cubic YMgPd2 (Fm-3m, no. 225), compare: mixture by RPBE against the same mixture -> RPBE reaction energy for formation from the competing phases 16 meV per atom
MgCN2 (R-3m), compare: mixture by RPBE against the same mixture -> RPBE reaction energy for formation from the competing phases -222 meV per atom
hexagonal Pr3MgBi5 (P63/mcm, no. 193), compare: mixture by RPBE against the same mixture -> RPBE reaction energy for formation from the competing phases 59 meV per atom
rhombohedral Y2BiAs (R-3m, no. 166), compare: mixture by RPBE against the same mixture -> RPBE reaction energy for formation from the competing phases 26 meV per atom
orthorhombic K3Sc3Zr2O10 (Cmcm, no. 63), compare: mixture by RPBE against the same mixture -> RPBE reaction energy for formation from the competing phases -28 meV per atom
orthorhombic KNb3O8 (potassium triniobate) (Cmcm, no. 63), compare: mixture by RPBE against the same mixture -> RPBE reaction energy for formation from the competing phases -47 meV per atom
tetragonal Cs2Rb2Al5F19 (P4/mmm, no. 123), compare: mixture by RPBE against the same mixture -> RPBE reaction energy for formation from the competing phases 45 meV per atom
rhombohedral CaMnTc2O6 (R3, no. 146), compare: mixture by RPBE against the same mixture relaxed again -> RPBE reaction energy for formation from the competing phases 91 meV per atom